First-principles data

We ran PW91 on Hg2MgS2Se (space group I-4m2, no. 119) and found that its calculated E_gap is 0.29 eV.